Task: estimate the r²SCAN result for Be₃SiAs₂Te₂ (#115) (temperature: 300).
Answer: lattice thermal conductivity κL in the c direction at 300 K from the phonon BTE with the r2SCAN functional 41.49 W/(m K) and κL(isotopically pure)/κL(natural) − 1 (r2SCAN, 300 K) 35.2 %